DFT results

clean W(110), reaction MoCl5 → MoCl4* + Cl* at a full inhibitor layer of diethyl sulfide (bound by Et2S → C2H5S* + C2H5*; 2.7 per nm²), 1.48 nm² surface unit cell, gas-phase pressure of 10 Pa; transition-state theory on rev-vdW-DF2//r2SCAN+rVV10 (remark: not checked against measurements; from a constrained structure, not a true saddle; the inhibitors move aside, over an unknown barrier; with estimated vibrations); Arrhenius activation energy of the reaction from the adsorbed state (400 °C): 0.77 eV; log10 of the rate constant of the reaction from the adsorbed state in s⁻¹ (400 °C): 7.4; log10 of the reverse rate constant in s⁻¹ (400 °C): 11.8; log10 of the forward rate per site in s⁻¹, ignoring the reverse reaction (400 °C): 4.1
3R-MoS2 [R3m], Al on Mo's site; r2SCAN+rVV10 with HSE06 band edges (remark: the carriers may be the host's own; this method missed its lab check on levels); zero phonon line (electron capture at charge 0): 1.05 eV; relaxation energy (electron capture at charge 0): 0.07 eV; emission width at 300 K (electron capture at charge 0): 0.14 eV
clean Mo(110), N atom (bonded to 2 C, and to Mo of the surface) of intact adsorbed 1,2,4-triazole, surface concentration Γ = 0.89 nm⁻²; PBEsol ΔSCF on r2SCAN+rVV10 geometries (remark: not checked against measurements); core-level N 1s binding-energy shift (relative to N bonded to 2 C in gaseous triazole, after adding the adsorbate-free surface's work function): -2.02 eV
a-InGaZnO4 cooled at a rate of 270 × 10¹² K/s, Ga atom (bonded to 6 O at 1.88 to 2.34 Å), undefected host, quenched structure no. 4; r2SCAN with semicore states (remark: such values missed their lab check; a learned potential made the glass; the sign means little, as η is near 1); quadrupole coupling C_Q of ⁷¹Ga: 26.1 MHz
Si(100)-(2×1):F with one F per dimer atom, etch step (*Si)2SiF2 + H2O(g) → (*Si)SiF2(OH) + *SiH (H2O breaking the Si-Si back bond; once the site has reacted with 1 F2), 1.18 nm² slab model; RPBE//r2SCAN+rVV10 (remark: r2SCAN+rVV10 missed its lab check on barriers); activation barrier (from the adsorbed state): 1.00 eV; transition-state energy (relative to the separated reactants): 1.02 eV; reverse barrier: 1.47 eV
alpha-quartz silicon dioxide, Al_Si-F_O pair, charge +1, spin 1/2, about C1 symmetry, nucleus: O with 1 Si at 1.65 Å and 1 Al at 1.72 Å, with the most spin; r2SCAN on HSE06 geometries (remark: HSE06, which gave the structure, may spread the hole too far; the sign means little, as η is near 1); quadrupole coupling eQVzz/h of ¹⁷O: 5.51 MHz
Be-doped rock-salt MgO (1 Be replacing Mg in 16 formula units), (001)-oriented film under -2% biaxial strain, monoclinic Cm phase, pseudocubic axes with a ≤ b; DFT (LDA) (remark: the same calculation in r2SCAN+rVV10 missed its lab check; r2SCAN+rVV10 missed a lab check of how strain shifts anatase's soft mode); soft-mode frequency along a: 183 cm-1; soft-mode frequency along b: 183 cm-1; soft-mode frequency along c: 358 cm-1; soft-mode share of the ionic permittivity along a: 0.14; soft-mode share of the ionic permittivity along b: 0.14; soft-mode share of the ionic permittivity along c: 0.60
Si0.5Ge0.5(100)-2×1 with one Cl saturating the dangling bond of each dimer atom, etch step (*Ge)SiCl3 + *Ge-Cl → *Ge-*Ge + SiCl4(g), where the two that stay were already bonded before the step (SiCl4 leaving, with a neighbour's Cl; once the site has reacted with 2 HCl), reacting Si initially has nearest neighbors Cl at 2.03, 2.03 and 2.04 Å and Ge at 2.43 Å and loses its bond to the one at 2.43 Å, 1.22 nm² cell; HSE06-D3(BJ)//r2SCAN+rVV10 (remark: not checked against measurements; includes the strain of a crowded layer; may include the relief of strain in an etched pit; one random arrangement of the alloy); reaction energy (to the adsorbed products, before desorption): 0.32 eV